crystal, case, functional, remark, "In 1s binding energy shift in the initial-state approximation, relative to the In mean in the pristine film [eV]", initial-state In 1s core-level binding energy shift relative to the same atom in the defect-free structure [eV]
amorphous InGaZnO4 of low density (4.75 g/cm³), "In atom (bonded to 5 O; to 6 O without the defect; 2.17 Å from the defect) at an O vacancy (charge +2; the missing O was bonded to 2 In, 1 Ga and 1 Zn; nearest metals Ga at 2.1 Å, In at 2.2 Å, In at 2.7 Å, Zn at 2.9 Å and Ga at 3.1 Å)", r2SCAN meta-GGA, "not checked against measurements; a learned potential made the glass; includes a lasting rearrangement of the glass; without the cell's charged background, about 0.2 eV higher per unit of positive charge; with the core hole its sign may differ", 0.98, 0.63
amorphous indium gallium zinc oxide with an atomic ratio of In:Ga:Zn = 2:1:1, "In atom (bonded to 6 O; 3.94 Å from the defect) at an O vacancy holding two H (charge 0; as two H on metals; the missing O was bonded to 4 In; nearest metals In at 1.9 Å, In at 2.4 Å, In at 2.6 Å, In at 3.5 Å and In at 3.6 Å)", r2SCAN meta-GGA, not checked against measurements; a learned potential made the glass; includes a lasting rearrangement of the glass; with the core hole its sign may differ, -0.13, 0.12
amorphous In-Ga-Zn oxide (In:Ga:Zn = 5:1:3), "In atom (bonded to 6 O; 3.01 Å from the defect) at an O vacancy holding one H (charge +1; as H on metal; the missing O was bonded to 3 In and 1 Zn; nearest metals Zn at 1.6 Å, In at 2.1 Å, In at 2.6 Å, Zn at 3.0 Å and In at 3.0 Å)", r2SCAN meta-GGA, "not checked against measurements; a learned potential made the glass; without the cell's charged background, about 0.2 eV higher per unit of positive charge; with the core hole its sign may differ", 0.00, -0.23
"indium zinc oxide (amorphous, 5 In per 1 Zn)", "In atom (bonded to 5 O; 2.67 Å from the defect) at an O vacancy (charge +2; the missing O was bonded to 4 In; nearest metals In at 2.3 Å, In at 2.5 Å, In at 2.6 Å, In at 2.7 Å and Zn at 3.2 Å)", r2SCAN meta-GGA, "not checked against measurements; a learned potential made the glass; without the cell's charged background, about 0.2 eV higher per unit of positive charge; with the core hole its sign may differ", 0.43, 0.03